compound  case  theory  remark  result
reaction MoH2Cp2* → MoHCp2* + H* on Mo(110) precovered with 1.1 (Cp) per nm²  1.75 nm² surface supercell  r2SCAN+rVV10//rev-vdW-DF2  the same calculation in rev-vdW-DF2 missed its lab check on clean surfaces' barriers; the barrier may be far too high, as the path may not begin at the reactant's lowest pose; only an estimate, as no saddle converged; the clean surface's value is doubtful  change in transition-state energy from the clean surface, with both energies relative to the gas 0.30 eV
the aqueous cleavage of the In-O bond of In(OH)2(H2O)-OIn(OH)2(H2O) (a cluster model of In2O3) by NH3  3 further explicit waters, etchant at 1 mol/L, a path on which the metal first binds the new group  r2SCAN-D4/SMD//B3LYP-D4  this method missed its lab check; the change with temperature is unreliable; the metal has fewer neighbors than in many solids, so may react far more easily than its film; the metal may hold too few waters; ωB97M-V's barriers on metals are below measured ones; forms with a further bridge, which can be much lower, were left out  log10(k_Eyring/s⁻¹) per bond at 80 °C with 1 mol/L etchant 6.8
porous carbon-doped oxide (SiCOH) with a methyl-to-silicon ratio of 2:3 (Si₂₇C₁₈O₄₅H₅₄ supercell)  reaction Si-CH3 + H2 → Si-H + CH4 of one molecule with one Si-CH3 bond, after reaction at a single typical site (originally: bond length 1.83 Å, attacked Si with 3 O and 1 C neighbors, departing C with 3 H and 1 Si at 110°, 110° and 112° to the bond)  r2SCAN+rVV10  the glass is a bond-switching model  d(Si–H) between the attacked atom and the attacking atom from the molecule 1.46 Å
(111) surface of iridium with 25% of its fcc hollows occupied by oxygen in a 2×2 superstructure  P atom (in Cl2P; bonded to 2 Cl, and to O and Ir of the surface) of reacted PCl3 (split into Cl2P (on Ir and O) and Cl (on Ir)), adsorbed at an areal density of 0.98/nm²  RPBE ΔSCF on r2SCAN+rVV10 geometries  not checked against measurements; other products may be lower  shift in P 2p3/2 core ionisation energy (binding energy plus adsorbate-free surface work function) relative to phosphorus attached to 3 Cl in PCl₃ gas -2.36 eV